DFT results

| crystal | space group | case | functional | remark | result |
|---|---|---|---|---|---|
| Pd₂Ge | P6₃/mmc | lattice fixed to that of Ni₂Ge | TPSS | - | density of states within about 0.2 eV of the Fermi level 0.351 states/eV per atom |
| Ni4SiGe | P-6m2 | on the lattice of Pd4SiGe | RPBE | - | density of states within about 0.2 eV of the Fermi level 0.876 states/eV per atom |
| ZrMoS₄ | P2/m | - | rev-vdW-DF2 | - | density of states within about 0.2 eV of the Fermi level 0.618 states/eV per atom |
| IrCo₂NiAl₄ | Pmmm | (001) biaxial strain, ε = -2.25% | DFT-PBE | - | density of states within about 0.2 eV of the Fermi level 0.415 states/eV per atom; spin polarisation near the Fermi level 12.45 %; largest spin moment on one atom 0.385 μB |
| dimercury diiodide (HgI) | F4̄3m | - | rSCAN | - | density of states within about 0.2 eV of the Fermi level 0.805 states/eV per atom; mean Fermi velocity 3.687 10⁵ m/s |
| HfNb3Si4 | Pm | +2.4% uniaxial strain along [100], other dimensions held | DFT-PBE | - | density of states within about 0.2 eV of the Fermi level 0.539 states/eV per atom; energy relative to the unstrained cell 8.787 meV/atom; uniaxial stress, positive in tension 7.282 GPa |
| ZrVSiGe | Pmm2 | under 2.5 GPa | DFT-PBE | - | density of states within about 0.2 eV of the Fermi level 0.537 states/eV per atom |
| hcp elemental cadmium | - | (0001) biaxial strain, ε = -1.5% | DFT-PBEsol | doubtful: the k-mesh, or the interpolation on it, may be too coarse | density of states within about 0.2 eV of the Fermi level 0.202 states/eV per atom; mean Fermi velocity 15.00 10⁵ m/s; energy relative to the unstrained cell 6.789 meV/atom; mean in-plane stress, positive in tension -3.427 GPa |
| MnFe4Co2 | Fmm2 | +1.6% biaxial strain in the (001) plane | DFT (LDA) | - | density of states within about 0.2 eV of the Fermi level 1.127 states/eV per atom; spin polarisation near the Fermi level -10.86 %; largest spin moment on one atom 2.614 μB |
| CrRh3 | Pm-3m | - | DFT (LDA) | - | density of states within about 0.2 eV of the Fermi level 0.894 states/eV per atom; mean Fermi velocity 4.797 10⁵ m/s; spin polarisation near the Fermi level 40.46 %; largest spin moment on one atom 1.458 μB |
| ZrTi₃NbN₅ | I4mm | - | DFT-PBEsol | - | density of states within about 0.2 eV of the Fermi level 0.374 states/eV per atom |
| PbSi₅ | P3m1 | - | DFT-PBEsol | - | density of states within about 0.2 eV of the Fermi level 0.179 states/eV per atom; shear modulus (Hill average) 35.64 GPa; Young's modulus (Hill average) 91.87 GPa; elastic constant C11 119.8 GPa; elastic constant C12 52.61 GPa; elastic constant C13 41.06 GPa |
| tetragonal NbRu | - | - | DFT-PBEsol | - | density of states within about 0.2 eV of the Fermi level 1.154 states/eV per atom; mean Fermi velocity 4.680 10⁵ m/s |
| lanthanum monotelluride (LaTe) | Fm3̄m | lattice fixed to that of LaSe | DFT-PBE | - | density of states within about 0.2 eV of the Fermi level 0.573 states/eV per atom; mean Fermi velocity 7.556 10⁵ m/s |
| TiNbMo₂ | Imm2 | +2.4% biaxial strain parallel to (001), zero out-of-plane strain | rev-vdW-DF2 | - | density of states within about 0.2 eV of the Fermi level 0.961 states/eV per atom; energy relative to the unstrained cell 24.93 meV/atom; mean in-plane stress, positive in tension 9.465 GPa |
| NiAuSn8 | C222 | +2.4% biaxial strain in the (100) plane | DFT-PBEsol | - | density of states within about 0.2 eV of the Fermi level 0.420 states/eV per atom; energy relative to the unstrained cell 10.00 meV/atom; mean in-plane stress, positive in tension 2.667 GPa |